amorphous In-Ga-Zn-O (In:Ga:Zn = 1:4:1), Ga atom (bonded to 4 O at 1.83 to 1.89 Å), non-defective cell, melt-quench realization 7 / HSE06 on r²SCAN geometries (remark: such values missed their lab check; a learned potential made the glass) / ⁷¹Ga quadrupole coupling constant (C_Q): 7.7 MHz
a-In-Ga-O (cation ratio In:Ga = 1:1), Ga atom (bonded to 4 O; 3.96 Å from the defect) at an O vacancy (charge +2; the missing O was bonded to 1 In and 2 Ga; nearest metals Ga at 2.1 Å, In at 2.3 Å, Ga at 2.4 Å, Ga at 3.0 Å and In at 3.5 Å) / LAK on r²SCAN geometries (remark: such values missed their lab check; a learned potential made the glass) / ⁷¹Ga quadrupole coupling constant (C_Q): -17.0 MHz
amorphous In-Ga-Zn-O (In:Ga:Zn = 2:1:3), Ga atom (bonded to 4 O; 3.56 Å from the defect) at an O vacancy (charge +2; the missing O was bonded to 2 Ga and 1 Zn; nearest metals Ga at 1.4 Å, Zn at 2.2 Å, Ga at 2.5 Å, Zn at 2.7 Å and Zn at 2.8 Å) / r2SCAN (remark: such values missed their lab check; a learned potential made the glass; includes a lasting rearrangement of the glass) / ⁷¹Ga quadrupole coupling constant (C_Q): 20.7 MHz / asymmetry parameter of the nuclear quadrupole interaction: 0.41
amorphous Ga2O3, Ga atom (bonded to 6 O; 3.95 Å from the defect) at interstitial H (charge -1; as H on metal; nearest metals Ga at 1.5 Å, Ga at 2.4 Å, Ga at 3.1 Å, Ga at 3.2 Å and Ga at 3.3 Å) / LAK on r²SCAN geometries (remark: such values missed their lab check; a learned potential made the glass; usually not the lowest form at this charge) / ⁷¹Ga quadrupole coupling constant (C_Q): 15.6 MHz
amorphous In-Ga oxide (In:Ga = 1:5), Ga atom (bonded to 4 O; 2.64 Å from the defect) at interstitial H (charge -1; as a hydroxyl; nearest metals Ga at 2.5 Å, Ga at 2.5 Å, Ga at 2.6 Å, Ga at 2.6 Å and Ga at 3.0 Å) / r2SCAN (remark: such values missed their lab check; a learned potential made the glass; metals trap two of the electrons, and in HSE06 such forms are almost never as stable as charge +1) / ⁷¹Ga quadrupole coupling constant (C_Q): -13.8 MHz / asymmetry parameter of the nuclear quadrupole interaction: 0.73
amorphous Ga-Zn oxide (Ga:Zn = 1:1), Ga atom (bonded to 4 O; 3.35 Å from the defect) at an O vacancy holding two H (charge 0; as two H on metals; the missing O was bonded to 2 Ga and 1 Zn; nearest metals Ga at 1.8 Å, Zn at 2.0 Å, Zn at 3.0 Å, Zn at 3.1 Å and Ga at 3.2 Å) / r2SCAN (remark: such values missed their lab check; a learned potential made the glass; includes a lasting rearrangement of the glass) / ⁷¹Ga quadrupole coupling constant (C_Q): -18.1 MHz / asymmetry parameter of the nuclear quadrupole interaction: 0.84
a-In-Ga-O (cation ratio In:Ga = 1:2), Ga atom (bonded to 4 O; 2.38 Å from the defect) at interstitial H (charge -1; as a hydroxyl; nearest metals Ga at 2.4 Å, Ga at 2.5 Å, Ga at 2.8 Å, In at 2.9 Å and In at 3.2 Å) / HSE06 on r²SCAN geometries (remark: such values missed their lab check; a learned potential made the glass; metals trap two of the electrons, and in HSE06 such forms are almost never as stable as charge +1; includes a lasting rearrangement of the glass) / ⁷¹Ga quadrupole coupling constant (C_Q): 14.5 MHz
amorphous In-Ga-Zn oxide (In:Ga:Zn = 2:3:1), Ga atom (bonded to 4 O; 3.59 Å from the defect) at interstitial H (charge +1; as a hydroxyl; nearest metals Ga at 2.6 Å, In at 2.7 Å, In at 2.7 Å, Zn at 3.2 Å and Ga at 3.2 Å) / HSE06 on r²SCAN geometries (remark: such values missed their lab check; a learned potential made the glass; includes a lasting rearrangement of the glass) / ⁷¹Ga quadrupole coupling constant (C_Q): 11.9 MHz